Simulation summary

At the mBEEF level, Ba₆MoWO₁₂ in R3̄, #148 shows an energy of formation of -2.87 eV per atom. According to hybrid DFT (HSE06), Sr₂Ag₃AuAl₆ in P6̄m2, #187 has a density of states within about 0.4 eV of the Fermi level of 0.243 states/eV per atom, a shear modulus (Hill average) of 48.08 GPa, a Young's modulus (Hill average) of 118.3 GPa, a highest zone-centre vibration of the computed cell of 356.1 cm⁻¹, an energy of mixing from SrAg2Al3 and SrAu2Al3 in the P6/mmm structure of -1.73 meV/atom and a Poisson's ratio (Hill average) of 0.231. At the r²SCAN+D3(BJ) level, TaZr₂Te₆ in P3̄m1, #164 shows an energy of formation of -0.81 eV per atom. At the DFT-PBEsol level, potassium hexafluoroarsenate in R3̄, #148 shows a lowest optical phonon at the zone centre (negative if imaginary) of 50.64 cm⁻¹. According to DFT (r2SCAN), ZrMoN₂ in P6̄m2, #187 has a density of states within about 0.2 eV of the Fermi level of 0.483 states/eV per atom and a mean Fermi velocity of 2.646 10⁵ m/s. At the PET-MAD-S 1.6 (machine-learned potential) level, Pb₅C₄Ge in I4̄, #82 (remark: without LO-TO splitting) shows a top optical phonon of 475 cm⁻¹. According to DFT (LDA), BaCuSb in P6̄m2, #187 has an energy of formation of -0.71 eV per atom. According to DFT (r2SCAN), Pd3Al in Pm-3m (on the lattice of Pd3In) has a mean distance to the nearest neighbour of 2.828 Å and a mean distance from the Al site to its 12 nearest neighbours of 2.828 Å.